hybrid DFT (HSE06) run on wurtzite GaN in P63mc, Cu on Ga's site, charge +1, spin 3/2, about C3v symmetry, nucleus: Ga with 4 N at 1.94 to 1.96 Å, 5.2 Å from the atom with the most spin (remark: the isotropic part lacks core polarization) finished: isotropic hf interaction constant a of ⁶⁹Ga = -2.88 MHz, anisotropic part (A∥ − a_iso)/2 of the ⁶⁹Ga hyperfine interaction = -0.07 MHz